revPBE run on LiI in Fm-3m, -2% uniaxial strain along [001] finished: calculated minimum direct band gap = 4.660 eV [measured: unstrained LiI (Fm-3m): band gap 6.0 eV]
PBEsol run on α-ditantalum carbide, -3.6% (0001) biaxial strain finished: minimum optical phonon frequency ω_min at the Γ point (imaginary modes negative) = 134.4 cm-1, ab-plane electron-phonon resistivity at 300 K = 12.46 μΩ cm, c-axis resistivity due to electron-phonon scattering at 300 K = 13.31 μΩ cm, electron-phonon coupling strength λ = 0.161, electron mean free path at 300 K = 20.34 nm [measured: unstrained Ta2C (P-3m1): resistivity 49 μΩ cm (293 K)]
PET-OMAD-S (machine-learned potential) run on PtS (platinous sulfide) in P42/mmc, P = 2.5 GPa finished: incompressibility = 147 GPa
PW91 run on fcc Ca in Fm-3m finished: calculated bandgap = 0.00 eV [measured: band gap 0 eV (fcc, a metal, no gap)]